Simulation summary

We ran PET-OMat-S (machine-learned potential) on Ti$_{2}$PdN (R-3m) and found that its lowest optical phonon at the zone centre (negative if imaginary) is 80.50 cm⁻¹.

We ran DFT (r2SCAN) on TlK$_{4}$CuO$_{2}$S (P4/mmm) and found that its lowest optical phonon at the zone centre (negative if imaginary) is -43.61 cm⁻¹.